Calculated properties

[r2SCAN+rVV10+SOC] NbWS3Se in P2_1/m, monoclinic, sheet, number of layers: 1 (remark: doubtful): work function Φ = 6.0 eV
[DFT-HSE06] Y2PtGa2 in C2/m, (010) surface, 4.3 Å film: work function Φ = 3.5 eV
[DFT-r2SCAN] (0001)-oriented VPd3 surface in P6_3/mmc, hexagonal, thickness t = 6.6 Å: work function Φ = 4.7 eV
[DFT-HSE06] (100)-oriented CaMg5Cu2 surface in Immm, orthorhombic, thickness t = 10.2 Å: work function Φ = 3.5 eV
[DFT-r2SCAN] CaPtGe in Imm2, (100) surface, 4.3 Å film (remark: doubtful): work function Φ = 3.1 eV
[GAM] PdIn, (001) film, about 10 Å thick, with Cd for the outermost In: work function Φ = 4.2 eV
[DFT-PBEsol] (110)-oriented Au5In surface in P2/m, monoclinic, thickness t = 8.5 Å (remark: doubtful: the cells may differ in a second way, such as a distortion that only some of them made, so their differences needn't come from the stated change): work function Φ = 4.8 eV
[DFT-r2SCAN] (100)-oriented Y2Al3Si2 surface in C2/m, monoclinic, thickness t = 9.9 Å: work function Φ = 3.7 eV
[HSE12] (101)-oriented Cr2Co surface in I4/mmm, tetragonal, thickness t = 9.4 Å (remark: doubtful): work function Φ = 4.7 eV
[DFT-PBEsol] (11-20)-oriented PdNiF2 surface in R-3m, rhombohedral, thickness t = 8.6 Å: work function Φ = 4.5 eV
[HISS] CsMo3Te3, (10-10) film, ≈9 Å thick, Cs → Na substitution at the outermost Cs sites (remark: doubtful: the k-mesh, or the interpolation on it, may be too coarse): work function Φ = 4.2 eV
[HSE12s] Co3Si, (100) film, ≈8 Å thick, Co → Rh substitution at the outermost Co sites (remark: doubtful): work function Φ = 4.8 eV
[DFT-PBEsol] Y4RuPt3 in P4/mmm, (110) surface, 7.3 Å film: work function Φ = 3.6 eV
[BEEF-vdW] (001)-oriented Zr2Pd2Au surface in Cmcm, orthorhombic, thickness t = 9.7 Å: work function Φ = 4.2 eV
[DFT-r2SCAN] (010)-oriented TiAg2Cu3Al4 surface in Cm, monoclinic, thickness t = 4.1 Å: work function Φ = 4.4 eV
[PBEsol+SOC] (311)-oriented Po surface in Pm-3m, cubic, thickness t = 8.0 Å: work function Φ = 4.2 eV